Computed values

Formula	Space group	System	Theory	Remark	Result
Ag2GeS2Te	Cmc21, No. 36	sheared by +1.5% between the [010] and [001] axes	DFT-HSE06	-	calculated smallest direct gap 1.424 eV; energy relative to the unstrained cell 0.282 meV/atom; shear stress 0.237 GPa
CsRb2Ir3Se6	Cm	on the lattice of CsRb2Ir3S6	MACE-MPA-0 (machine-learned potential)	without LO-TO splitting	highest zone-center phonon 235 cm⁻¹
NaSnAs	P63mc	-	r2SCAN+D3(BJ)	-	hole mass (harmonic mean over directions) 0.329 m_e
In3AlP4	I-42m	-2.4% biaxial strain in the (100) plane	DFT-r2SCAN	-	lattice constant c 11.29 Å; density 4.335 g/cm³; mean distance to the nearest neighbour 2.426 Å; shortest distance from In to its first shell of neighbours 2.528 Å; longest distance from In to its first shell of neighbours 2.547 Å; strain normal to the (100) plane 2.495 %